DFT results

beta-Ga2O3, C_O-Cl_O, charge 0, spin 1/2, on the O site with 3 Ga at a mean 1.91 Å and the O site with 4 Ga at a mean 2.01 Å, about Cs symmetry, nucleus: Ga with 3 O at 1.84 to 1.88 Å and 1 C at 1.91 Å, 1.91 Å from the atom with the most spin by r2SCAN on HSE06 geometries (remark: this charge is never the stable one) -> CQ(⁶⁹Ga) -47.6 MHz, local spin population from Voronoi analysis 0.004 electrons
wurtzite GaN, Fe_Ga-Li_i, charge 0, spin 2, about Cs symmetry, nucleus: Ga with 4 N at 1.92 to 2.00 Å and 1 Li at 2.36 Å, 3.39 Å from the atom with the most spin, mean of 2 alike by DFT-HSE06 -> CQ(⁶⁹Ga) 17.8 MHz, ηQ 0.21, local spin population from Voronoi analysis 0.004 electrons, s-projected spin magnetization within the atom's PAW sphere 0.001 electrons, p-projected spin magnetization within the atom's PAW sphere 0.001 electrons, d contribution to the site's PAW-sphere spin magnetisation 0.002 electrons
2H-AlN, Ga_Al-v_Al, charge -2, spin 1/2, about Cs symmetry, nucleus: Ga with 4 N at 1.91 to 1.95 Å, part of the defect, 1.92 Å from the atom with the most spin by PBEsol on HSE06 geometries -> CQ(⁶⁹Ga) -15.1 MHz, local spin population from Voronoi analysis 0.000 electrons
θ-Al2O3 [C2/m], Ga_Al-H_i, charge 0, spin 1/2, on the Al site with 4 O at a mean 1.77 Å, about C1 symmetry, nucleus: Ga with 4 O at 1.83 to 1.89 Å and 1 H at 1.97 Å, part of the defect, 1.97 Å from the atom with the most spin by DFT-HSE06 (remark: this charge is never the stable one) -> CQ(⁶⁹Ga) 14.6 MHz, ηQ 0.27, local spin population from Voronoi analysis 0.028 electrons, s-projected spin magnetization within the atom's PAW sphere 0.002 electrons, p-projected spin magnetization within the atom's PAW sphere 0.015 electrons, d contribution to the site's PAW-sphere spin magnetisation 0.024 electrons